r2SCAN run on hexagonal LaPd2Pt3 (space group #191) finished: plasma frequency = 4.62 eV, rms Fermi velocity = 4.64 ×10⁵ m/s, resistivity times mean free path = 11.6 ×10⁻¹⁶ Ω m², lowest plasma frequency = 4.32 eV, highest plasma frequency = 5.16 eV, resistivity times mean free path along best axis = 8.32 ×10⁻¹⁶ Ω m²
r2SCAN+U+rVV10 run on triclinic F12NiV2 (space group #2) finished: gap slope with pressure = -26.2 meV/GPa, theoretical gap slope with log volume = 0.68 eV, theoretical least direct gap slope with log volume = 0.75 eV, log moment slope with log volume = -0.01, hydrostatic bulk modulus = 25.9 GPa